Crystal	Space group	Functional	High-frequency dielectric constant ε∞ (r2SCAN)	experiment
Zn2BeO3	#44	r²SCAN	3.76	-
Pr15SbI16O80	C2	r²SCAN	3.96	-
CdIn2S4	#227	r²SCAN	6.36	electronic permittivity = 6.5
NaAlSe2	#140	r²SCAN	4.98	-